a free-standing (11-20) film of 8 cation layers cut from hexagonal (P-3m1) La2O3, indexed on a 3.9 × 3.9 × 6.1 Å cell, with 4 H2O taken up on each face per 41 Å² cell by r2SCAN+rVV10 (remark: not checked against measurements; some molecules are loosely bound and turn easily; sensitive to the arrangement of H) → effective coordination number in cation layer 7 (counted from the face with the higher vacuum level) 6.1, effective coordination number in cation layer 8 (counted from the face with the higher vacuum level) 6.1